Simulation summary

At the PBEsol level, V<sub>4</sub>GaC<sub>2</sub>As [#187] shows a C<sub>33</sub> of 329.6 GPa, a C<sub>44</sub> of 168.9 GPa, a Poisson's ratio (Voigt–Reuss–Hill average) of 0.233, a speed of sound (longitudinal, polycrystalline) of 7.495 km s⁻¹, an aggregate shear-wave velocity V<sub>S</sub> of 4.423 km s⁻¹ and a Debye temperature (elastic) of 645.0 K.

At the HSE06 level, PdSe<sub>6</sub>Br<sub>2</sub> [#2] shows a calculated minimum direct band gap of 1.517 eV.

According to r²SCAN+D3(BJ)-ATM, NbSn<sub>2</sub>Se<sub>2</sub>S<sub>4</sub> [#12] (biaxial ε<sub>∥</sub> = +1.5%, (001) plane) has a density of states within about 0.2 eV of the Fermi energy of 0.245 states/eV per atom, an energy difference ΔE with respect to the unstrained lattice of 2.718 meV atom⁻¹ and an average of the two in-plane principal stresses (tension taken as positive) of 1.166 GPa.

According to r²SCAN, Hf2TiVO8 [C2/m] has a largest single-site spin moment (m<sub>max</sub>) of 1.000 μB.

At the r²SCAN level, In6BAs7 [R3m] shows an atomic volume of 26.5 Å³/atom.

At the r²SCAN level, Y<sub>2</sub>WO<sub>6</sub> [#12] shows a length of lattice vector a of 15.88 angstrom, a lattice parameter b of 3.750 angstrom, a c-axis lattice parameter of 8.182 angstrom, a crystallographic density D<sub>x</sub> of 6.438 g/cm³, a ⟨d<sub>NN</sub>⟩ of 2.025 angstrom and a cell angle beta (conventional cell) of 104.3 degrees. In the lab, Y2WO6 (P21/m) shows a density of 6630 kg/m³.

At the HISS level, UCo<sub>5</sub>Si<sub>3</sub> [#123] (biaxial ε<sub>∥</sub> = +2.25%, (001) plane) shows a density of states within about 0.2 eV of the Fermi energy of 0.306 states/eV per atom, a spin polarization P close to the Fermi level of -12.84 % and a largest single-site spin moment (m<sub>max</sub>) of 2.150 μB.

According to HSE06, Sc<sub>2</sub>SbS [#59] has an atomic volume of 21.7 Å³/atom.

At the rVV10 level, Mn<sub>3</sub>Al<sub>2</sub>Ge [#65] shows an atomic volume of 13.2 Å³/atom.

At the PBEsol0 level, CaZnSeTe [#160] shows an atomic volume of 30.7 Å³/atom.

According to GFN1-xTB (tight binding), WSi<sub>3</sub>C<sub>4</sub> [#160] has a density of states within about 0.2 eV of the Fermi energy of 0.235 states/eV per atom.

At the PBEsol level, Ni2PtAl3 [P3m1] (-0.5% biaxial strain in the (10-10) plane) shows an atomic volume of 13.3 Å³/atom.

At the HSE06 level, SiS<sub>2</sub> [#15] shows a calculated minimum direct band gap of 2.883 eV.

At the TM level, WCo<sub>2</sub> [#227] shows a density of states within about 0.2 eV of the Fermi energy of 1.577 states/eV per atom, a spin polarization P close to the Fermi level of -23.18 % and a largest single-site spin moment (m<sub>max</sub>) of 0.644 μB.

At the r²SCAN+D3(BJ) level, C<sub>13</sub>H<sub>10</sub>N<sub>4</sub>O<sub>5</sub> [#5] (external pressure of 0.5 GPa) shows a calculated minimum direct band gap of 2.065 eV.

According to GLLB-SC, zincblende SiSn (biaxial ε<sub>∥</sub> = +0.75%, (111) plane) has a CBM effective mass of 0.14 m_e.